According to HSE06 at r²SCAN's lattice, the complex formed by C on a lattice site and a N interstitial in silicon (defect charge 0, C1 point symmetry) has an average N–Si bond length (3 bonds of the defect N, 64-site supercell, single k-point) of 1.766 Å and an average C–Si bond length (2 bonds of the defect C, 64-site supercell, single k-point) of 1.949 Å.